Simulation summary

| Crystal | Space group | Theory | Bulk modulus [GPa] |
|---|---|---|---|
| tetragonal Pt₂Ni | I4/mmm | r²SCAN | 247 |
| LiCoN | Pnma | r²SCAN | 68 |